Computed values

SmRuSi (space group P4/nmm) was studied in r²SCAN, where its % change in a per 1% change in cell volume equals 0.19 and its percent expansion of the c axis for 1% volume expansion equals 0.62. Within r²SCAN, ScAlO3 perovskite (space group Pnma) (at 600 K) is found to have a lattice contribution to the thermal conductivity parallel to a of 5.8 W/mK, a κ_lat (b axis) of 5.4 W/mK and a lattice part of the thermal conductivity along c of 6.2 W/mK. Mg2BO3F (space group Pnma) was studied in r²SCAN, where its dE_g/dT due to thermal expansion at room temperature equals -0.16 meV/K, its lattice expansion contribution to the zero-point renormalization of the band gap equals -67 meV and its band gap shift at room temperature due to zero-point and thermal lattice expansion equals -90 meV. NiPt2Se6 (space group C2/m) (at 300 K) was studied in r²SCAN+rVV10, where its median speed of heat-carrying phonons along the lowest-κ direction equals 0.90 km/s and its τ_median of heat carriers along the axis of smallest κ equals 58 ps. Within r²SCAN, type-II clathrate Si (space group Fd-3m) (at 600 K) is found to have a phononic part of the thermal conductivity of 26 W/mK, an isotopically pure lattice thermal conductivity of 26 W/mK, a phonon thermal conductivity for a grain size of 100 nm of 8.0 W/mK, a phonon thermal diffusivity D_ph of 15 mm²/s, a C_V of 1.68 MJ/(m³ K) and a heat-capacity-weighted anharmonic phonon linewidth as a percentage of frequency of 0.66. Li2VO6P (space group Pna21) was studied in r²SCAN, where its ω_max equals 1180 cm⁻¹, its highest zone-center longitudinal optical phonon frequency equals 1180 cm⁻¹, its DOS-weighted average phonon frequency ω_av equals 466 cm⁻¹, its Debye temperature Θ_D based on the mean phonon frequency ⟨ω⟩ equals 895 K, its maximum phonon gap width Δω_max equals 259 cm⁻¹ and its zero-point energy equals 86.8 meV/atom. Within HSE06 + spin-orbit coupling, In2Zn3S6 (space group P3m1) is found to have an undoped thermopower S at 600 K with relaxation time inversely proportional to the DOS of -614 uV/K and an undoped thermopower S at 900 K with relaxation time inversely proportional to the DOS of -406 uV/K. Within HSE06 + spin-orbit coupling, valence-band holes in Ca2Ba2P2Se (space group I4/mmm) is found to have a thermoelectric power (TEP) at 900 K with doping of 1e+18 per cubic centimetre of 562 uV/K, a thermoelectric power (TEP) at 900 K with doping of 1e+19 per cubic centimetre of 470 uV/K, a thermoelectric power (TEP) at 900 K with doping of 1e+20 per cubic centimetre of 277 uV/K and a thermoelectric power (TEP) at 900 K with doping of 1e+21 per cubic centimetre of 112 uV/K. Cu2ZrTeSeS (space group C2/m) (at 300 K) was studied in r²SCAN, where its median group speed of heat-carrying modes in the direction of best heat conduction equals 1.6 km/s and its median relaxation time τ of the heat carriers in the direction of maximum thermal conductivity equals 13 ps. BaBe2N2 (space group I4/mcm) was studied in r²SCAN, where its specific heat at constant volume at 298 K equals 0.434 J/(g K). Within HSE06 + spin-orbit coupling, negative charge carriers (e⁻) in Hf2ZnSrN4 (space group Cmcm) is found to have a thermoelectric power (TEP) at room temperature with doping of 1e+18 per cubic centimetre of -429 uV/K, a thermoelectric power (TEP) at room temperature with doping of 1e+19 per cubic centimetre of -236 uV/K and a thermoelectric power (TEP) at room temperature with doping of 1e+20 per cubic centimetre of -82 uV/K. Within HSE06 + spin-orbit coupling, valence-band holes in Ca3P4 (space group Fdd2) is found to have a thermoelectric power (TEP) at 900 K with doping of 1e+18 per cubic centimetre of 753 uV/K, a thermoelectric power (TEP) at 900 K with doping of 1e+19 per cubic centimetre of 562 uV/K, a thermoelectric power (TEP) at 900 K with doping of 1e+20 per cubic centimetre of 364 uV/K and a thermoelectric power (TEP) at 900 K with doping of 1e+21 per cubic centimetre of 170 uV/K. Within r²SCAN, D022 Ni3V is found to have a mean on-site interatomic force constant (IFC) for V of 157 N/m and a mean on-site interatomic force constant (IFC) for Ni of 160 N/m. Within r²SCAN, Zn2LaPN4 (space group I-42m) (at 600 K) is found to have a lattice contribution to the thermal conductivity parallel to a of 4.5 W/mK, a κ_lat (b axis) of 4.5 W/mK and a lattice part of the thermal conductivity along c of 3.2 W/mK. Valence-band holes in Ge4Se3S (space group Pmn21) was studied in r²SCAN + spin-orbit coupling (remark: The undoped crystal's own electrons and holes change the coefficient by 10 μV/K or more up to 10¹⁸ per cm³ at 900 K, and the second set's often at heavier doping and lower temperature too. Those values hang on the gap, and on giving electrons and holes the same relaxation time. r2SCAN usually makes a gap too narrow. HSE06 gives these bands a gap of 1.11 eV), where its thermoelectric power (TEP) at 900 K with doping of 1e+18 per cubic centimetre equals 454 uV/K, its thermoelectric power (TEP) at 900 K with doping of 1e+19 per cubic centimetre equals 494 uV/K, its thermoelectric power (TEP) at 900 K with doping of 1e+20 per cubic centimetre equals 304 uV/K and its thermoelectric power (TEP) at 900 K with doping of 1e+21 per cubic centimetre equals 136 uV/K. Mo3W (space group R-3m) was studied in r²SCAN, where its superconducting gap Δ equals 0.036 meV, its London penetration length equals 28 nm, its superconducting coherence length equals 3800 nm, its renormalized Sommerfeld coefficient γ_0(1 + λ_ep) equals 6.5 mJ/(K² mol of formula units), its total DOS at the Fermi level (both spins) equals 0.50 per eV per atom and its free-carrier plasma frequency equals 8.2 eV.